MgZrNi2 (Fm-3m), (110) surface, 8.7 Å film / BEEF-vdW / calculated band gap: 0.00 eV
ZrSSe (P3m1), Cl$_{\mathrm{Se}}$ (site 5 of 5), substituted fraction x = 1/15 / PET-OMat-S+D3(BJ) (machine-learned potential) / substitution energy E$_{sub}$: -1.13 eV
Mn$_2$Ga$_5$(100) slab (P4/mbm), thickness t = 13.0 Å / r2SCAN / E$_{surf}$: 1.07 J/m^2
In$_2$Ge(110) slab (Fm$\bar{3}$m), thickness t = 7.2 Å / r2SCAN / E$_{surf}$: 0.41 J/m^2